With DFT-PBEsol, we obtain for triclinic MoWCr2Si8 (No. 2) an avg. distance from Mo to its 10 NNs of 2.576 Å.